Calculated properties

Q: What does r²SCAN give for HfZr3CN3 (space group Pm-3m)?
A: The electric field gradient V_zz at Hf is 0.00 ×10²¹ V/m², the electric field gradient V_zz at Zr is -8.67 ×10²¹ V/m², the electric field gradient asymmetry η at the zirconium nucleus is 0.00, the Zr quadrupolar coupling constant C_Q (absolute value) is 36.9 MHz, the highest Zr NQR frequency is 11.1 MHz and the electric field gradient V_zz at C is 0.00 ×10²¹ V/m².

Q: What does r2SCAN+U give for Li2VO(P2O7) (space group #14)?
A: The effective mass of electrons along the crystallographic c axis is 14 mₑ.